Ga1 In3 Se4 [P3m1], -2% uniaxial strain along [1-100] by MACE-MPA-0+D3(BJ) (machine-learned potential) → strain energy 2.174 meV atom⁻¹, uniaxial stress (+ tensile, − compressive) -1.194 GPa
Al1 B2 N2 P1 [Cm], -1% uniaxial strain along [001] by PBE+D3(BJ) → strain energy 0.181 meV atom⁻¹, uniaxial stress (+ tensile, − compressive) -0.302 GPa
hexagonal ZnS, +1% biaxial strain in the (0001) plane by DFT-PBE → strain energy 1.523 meV atom⁻¹, average in-plane stress (tensile positive) 1.384 GPa
Ge1 Mg2 O6 Ti1 [R3], -2% biaxial strain in the (0001) plane by rigid-ion Morse (force field) → strain energy 11.53 meV atom⁻¹, average in-plane stress (tensile positive) -9.263 GPa
14H-SiC [P3m1], +1.5% biaxial strain in the (10-10) plane by Vashishta (force field) → strain energy 6.333 meV atom⁻¹, average in-plane stress (tensile positive) 6.327 GPa
Co4SiGe3 [R3], +2% biaxial strain in the (0001) plane by DFT-PBEsol → strain energy 10.29 meV atom⁻¹, average in-plane stress (tensile positive) 7.023 GPa
Ge2 Mg4 N8 Si1 Sn1 [P1], +2.25% shear strain between [001] and [100] by PET-MAD-S 1.6 (machine-learned potential) → strain energy 1.739 meV atom⁻¹, τ 2.087 GPa
Mo6SnS8 [R-3], +0.8% biaxial strain in the (10-10) plane by DFT-PBEsol → strain energy 1.010 meV atom⁻¹, average in-plane stress (tensile positive) 1.206 GPa